crystal & space group & case & experimental value & method & remark & result \\
\hline
ordered Ge2.5Si0.5N4 & Pm, #6 & - & - & PBE & - & a-axis lattice constant 8.034 angstrom; b lattice parameter 3.078 angstrom; c-axis lattice parameter 8.049 angstrom; density 4.843 g/cm³; average nearest-neighbour interatomic distance 1.819 angstrom; cell angle beta (conventional cell) 119.9 degrees \\
GeHfO3 & Pm-3m, #221 & P = 3 GPa & - & PBE & - & calculated VBM–CBM gap 1.5 eV \\
Al4AuCu & Cccm, #66 & under uniaxial strain of +1.2% in the [100] direction & - & PBEsol & - & average volume per atom 16 A^3/atom \\
ZrS2 & - & sheet & - & r2SCAN & - & lowest zone-centre optic mode frequency (negative when imaginary) 156.7 cm^-1 \\
Cs2F12Mn3Ti & R-3m, #166 & - & - & PBE+U & - & a-axis lattice constant 7.675 angstrom; c-axis lattice parameter 19.34 angstrom \\
BInNP & P3m1, #156 & - & - & optB88-vdW & - & average volume per atom 17 A^3/atom \\
C7Ge5 & Cm, #8 & under biaxial strain of -2.25% in the (010) plane, other dimensions fixed & - & PET-OMAD-S (machine-learned potential) & - & E_strained − E_unstrained 9.129 meV atom⁻¹; avg. in-plane stress (+ = tension) -5.591 GPa \\
Al3Nb2Ti3 & P63/mcm, #193 & biaxial ε_∥ = -1.5%, (10-10) plane & - & PBEsol & - & average volume per atom 17 A^3/atom \\
Ni & - & - & saturation moment per atom = 0.62 μB (0 K) & optB88-vdW & - & magnetic moment per atom 0.6 μB/atom \\
GeMnPd3Si & Pnma, #62 & - & - & PBE & - & largest on-site spin moment 3.490 μB \\
O3W & P4/nmm, #129 & biaxial ε_∥ = -1.5%, (110) plane & - & PBEsol & - & E_strained − E_unstrained 10.63 meV atom⁻¹; avg. in-plane stress (+ = tension) -8.598 GPa \\
Co2FePd & P4mm, #99 & biaxial ε_∥ = +3.6%, (110) plane & - & PBE & - & electronic density of states near the Fermi level (within about 0.2 eV) 0.882 states/eV per atom; average band velocity magnitude at E_F 3.310 10⁵ m/s; spin polarization ratio near the Fermi energy -62.62 %; largest on-site spin moment 2.816 μB; E_strained − E_unstrained 17.12 meV atom⁻¹; avg. in-plane stress (+ = tension) 5.867 GPa \\
PbSnTe2 & P4/mmm, #123 & under uniaxial strain of -0.75% in the [100] direction & - & PBEsol & - & lowest zone-centre optic mode frequency (negative when imaginary) 18.04 cm^-1 \\
body-centered cubic Ru & - & - & - & PBE & doubtful: the cell is unstable against strain in DFT & stiffness matrix element C11 52.71 GPa; stiffness matrix element C12 397.3 GPa; stiffness matrix element C44 178.2 GPa \\
HfZrAs3Se & P4mm & - & - & LDA & - & ΔE_f -1.0 eV/atom \\
CN2NbZr2 & Cm, #8 & ordered, space group Cm, 56% unlike pairs & - & PBEsol & - & calculated VBM–CBM gap 0.0 eV \\
TaMoS4 & P-6m2 & +1.2% biaxial strain in the (0001) plane & - & LDA & - & calculated VBM–CBM gap 0.0 eV \\
Ta3WSi4C8 & I-4m2 & - & - & PET-OMAD-S (machine-learned potential) & - & stiffness matrix element C44 68.98 GPa \\
B2NP & P-6m2, #187 & P = 2 GPa & - & r2SCAN+D3(BJ) & - & calculated direct band gap 0.551 eV \\
Au3La & Fm-3m, #225 & - & - & PBE & - & lowest zone-centre optic mode frequency (negative when imaginary) 56.82 cm^-1 \\
WSSe & Pm & -3.6% biaxial strain in the (001) plane & - & PET-MAD-S 1.6+D3(BJ) (machine-learned potential) & - & E_strained − E_unstrained 43.55 meV atom⁻¹; avg. in-plane stress (+ = tension) -10.20 GPa \\
ordered NiGe0.5Si0.5 & P21/m, #11 & - & - & PET-MAD-S 1.6 (machine-learned potential) & - & average volume per atom 13 A^3/atom \\
antiperovskite Mn3AlC & Pm-3m & on the lattice of Mn3ZnC & unstrained Mn3AlC (perovskite type, Pm-3m): ordered moment = 1.25 μB (for Mn) & RPBE & - & electronic density of states near the Fermi level (within about 0.2 eV) 0.947 states/eV per atom; spin polarization ratio near the Fermi energy -35.09 %; largest on-site spin moment 1.562 μB \\
TiSiO4 & Cmmm & - & - & PBE0 & - & calculated VBM–CBM gap 3.4 eV \\
aluminate sodalite Al6Cd4O12S & - & - & - & SevenNet-l3i5+D3(BJ) (machine-learned potential) & - & ΔE_f -2.4 eV/atom \\
MgO & P42/mnm, #136 & - & MgO (phase not stated): electronic permittivity = 2.95 (square of refractive index, labelled sodium D line) & PBE & - & mean clamped-ion dielectric constant 2.939 \\
S5Ta2 & Pbam, #55 & - & - & r2SCAN & - & ΔE_f -0.8 eV/atom \\
SnSiO4 & P321 & - & - & rigid-ion Morse (force field) & - & average volume per atom 20 A^3/atom \\
AlGaN4Sc2 & P3m1, #156 & - & - & PET-OMat-S (machine-learned potential) & - & average volume per atom 13 A^3/atom \\
R-phase BiFeO3 & - & under biaxial strain of +1.5% in the (0001) plane, other dimensions fixed & - & PBE & doubtful: the k-points may have missed a band edge, or a crossing of bands & hole eff. mass (directional harmonic avg.) 3.528 mₑ \\
Al3SbAs2 & P3m1 & - & - & PBEsol & - & ΔE_f -0.3 eV/atom \\
NbO8TaV2 & Pm, #6 & ferromagnetically ordered & - & LDA & - & average volume per atom 11 A^3/atom \\